Simulation summary

At the B2GP-PLYP-D3(BJ)//ωB97X-D3(BJ) level, the gas-phase dissociative electron attachment e⁻ + GeMeI → GeMe⁻ + I (remark: not checked against measurements) shows a thermochemical threshold at 0 K of 2.18 eV.